DFT results

* RhZrAs (space group P6̄2m): DFT (PBEsol) cell volume per atom 16 Å^3/atom